{"compound": "K2TlAsCl6", "space_group": "R3", "method": "r²SCAN", "ΔH_f [eV atom⁻¹]": -1.44}
{"compound": "full-Heusler Ba2AuSb", "method": "RPA@r2SCAN", "ΔH_f [eV atom⁻¹]": -1.08}
{"compound": "Ga4CO4", "space_group": "Cmc21", "method": "LDA", "ΔH_f [eV atom⁻¹]": -1.49}
{"compound": "Pb3Sn2Se4Te", "space_group": "R3m", "method": "PET-MAD-S 1.6 (machine-learned potential)", "remark": "doubtful: the cell's symmetry or starting geometry may have kept it from a lower structure; without LO-TO splitting", "ω_max(Γ) [1/cm]": 162}
{"compound": "CdZnSnSe4", "space_group": "I-4", "system": "+2% biaxial strain in the (001) plane, other dimensions held", "method": "PBEsol", "remark": "doubtful", "orientationally averaged electronic relative permittivity ε_r,∞": 8.512, "n_avg (long-wavelength limit, mean over directions)": 2.918}
{"compound": "TaNb5As2P4", "space_group": "P1", "method": "PBEsol", "polycrystalline shear modulus in the Voigt-Reuss-Hill approximation [GPa]": 112.0, "Hill-averaged Young's modulus [GPa]": 282.2, "highest zone-center phonon frequency of the computed cell [1/cm]": 400.9, "alloy formation enthalpy from the Fdd2 parent compounds Nb3AsP2 and Ta3AsP2 [meV/atom]": -0.925, "ν_VRH": 0.260, "polycrystalline longitudinal sound velocity [km s⁻¹]": 6.604}
{"compound": "LiSr2AgO4", "space_group": "P4/mmm", "system": "ε_[001] = -1.5%, uniaxial", "method": "HSEsol", "calculated lowest direct band-gap energy E_dir [eV]": 2.462, "E_strained − E_unstrained [meV/atom]": 1.633, "uniaxial stress (tension positive) [GPa]": -2.621}
{"compound": "TaRhPt", "space_group": "P63/mmc", "method": "PET-MAD-S 1.6 (machine-learned potential)", "B_0 [GPa]": 244}
{"compound": "Ta4N3", "space_group": "I4/mmm", "method": "HISS", "DOS within ~0.2 eV of E_F [states/eV per atom]": 0.200}
{"compound": "IrRh", "space_group": "Pmmn", "method": "LDA", "remark": "doubtful", "Fermi-surface average of v_F [10⁵ m/s]": 4.732}
{"compound": "KTlTe2", "space_group": "I4/mcm", "method": "PBEsol", "mean atomic volume [Å^3/atom]": 33.5}
{"compound": "Ti4Nb7Mo", "space_group": "I4/mmm", "method": "HSE06", "mean atomic volume [Å^3/atom]": 17.3}
{"compound": "ZrMo2SiC4", "space_group": "P3m1", "system": "(10-10) biaxial strain, ε_∥ = +1%, ε_⊥ = 0", "method": "PET-OMat-S (machine-learned potential)", "E_strained − E_unstrained [meV/atom]": 3.136, "mean in-plane normal stress in the tension-positive convention [GPa]": 3.790}
{"compound": "ordered Sn0.25Ge0.625Si0.125", "space_group": "P3m1", "system": "ε_[0001] = +1.5%, uniaxial", "method": "GFN1-xTB (tight binding)", "mean atomic volume [Å^3/atom]": 26.1}
{"compound": "Cu2CdSnSSe3", "space_group": "Cm", "system": "ε_[010] = +3%, uniaxial", "method": "r2SCAN+rVV10", "E_strained − E_unstrained [meV/atom]": 4.349, "uniaxial stress (tension positive) [GPa]": 1.987}
{"compound": "TaNb2Mo5", "space_group": "I4/mmm", "method": "LDA+SOC", "remark": "doubtful: it includes the strain energy of another functional's geometry", "ΔH_f [eV atom⁻¹]": -0.10}